ZnNaHCl2 [Pmmm, orthorhombic]
functional: DFT (LDA)
volume: 16 Å³/atom

MoTeSe [R3m, rhombohedral], (0001)-plane biaxial strain: +2%
functional: MACE-MPA-0+D3(BJ) (machine-learned potential)
volume: 23 Å³/atom

ZB InAs, +3% biaxial strain parallel to (110), zero out-of-plane strain
functional: SevenNet-l3i5 (machine-learned potential)
lowest optical phonon at the zone centre (negative if imaginary): 185.6 cm⁻¹

zinc blende ZnS
functional: revPBE
hole mass (harmonic mean over directions): 0.380 m_e
measured: hole mass = 0.59 m_e (zincblende, 300 K)

MoSe2, sheet, +1% uniaxial strain in its plane, at right angles to a shortest lattice vector
functional: PET-OMAD-S (machine-learned potential)
lowest optical phonon at the zone centre (negative if imaginary): 161.7 cm⁻¹

Cd2HgS2Se [P3m1]
functional: vdW-DF
energy of formation: -0.6 eV/atom

cubic ZrBaO3, +2.25% strain along [001], no Poisson relaxation
functional: HSE06@PBE
theoretical band gap: 4.9 eV
measured: unstrained ZrBaO3 (cubic perovskite, Pm-3m): band gap = 5.3 eV

AlIn5P6 [Pm, monoclinic]
functional: DFT (PBE)
energy of formation: -0.3 eV/atom

Co4GeSi3 [R3, rhombohedral], at a pressure of 6 GPa
functional: PET-OMAD-S+D3(BJ) (machine-learned potential)
volume: 10 Å³/atom

SnInTe2 [P4/mmm, tetragonal], (001)-plane biaxial strain: -1%
functional: DFT (r2SCAN)
mean Fermi velocity: 6.329 10⁵ m/s
energy relative to the unstrained cell: 1.591 meV/atom
mean in-plane stress, positive in tension: -0.612 GPa

SnSe, freestanding sheet
functional: HSE06@PBE
electron affinity: 3.3 eV

MgZn7S6Se2 [P3m1], -1.5% biaxial strain in the (0001) plane
functional: DFT (r2SCAN)
hole mass (harmonic mean over directions): 0.446 m_e
energy relative to the unstrained cell: 4.564 meV/atom
mean in-plane stress, positive in tension: -2.311 GPa

NbTaS2Se2 [P-6m2, hexagonal]
functional: WC
density of states within about 0.2 eV of the Fermi level: 0.855 states/eV per atom

Si8CGe7 [Amm2, orthorhombic]
functional: DFT (LDA)
theoretical band gap: 0.0 eV

NiPdSi2 [Pmn2_1, orthorhombic]
functional: PET-OMat-S (machine-learned potential)
remark: without LO-TO splitting
top optical phonon: 415 cm-1

NiAuPd2Ge2 [P-6m2, hexagonal], at the lattice parameters of Pd2CoNiGe2
functional: DFT (PBEsol)
density of states within about 0.2 eV of the Fermi level: 0.394 states/eV per atom